Calculated properties

| formula | symmetry | functional | remark | net magnetization [Bohr magnetons per atom] |
|---|---|---|---|---|
| BeF6MgRb2 | Fm-3m | r2SCAN meta-GGA | - | 0.00 |
| Ni2SnTi2 | P4/mbm | r2SCAN meta-GGA | - | 0.00 |
| Mn2O4Si | Pnma | HSE06 hybrid DFT | - | 0.00 |
| BiF6Gd | Amm2 | r2SCAN meta-GGA | the magnetic order is undecided | 0.88 |
| CuF5Li2 | C2/c | r2SCAN meta-GGA | - | 0.00 |
| Ti2VWC4 | I4/mmm | r2SCAN meta-GGA | - | 0.00 |
| Bi2GaK2Rb | Ibam | r2SCAN+rVV10 | - | 0.00 |
| LiPd | P-6m2 | r2SCAN meta-GGA | - | 0.00 |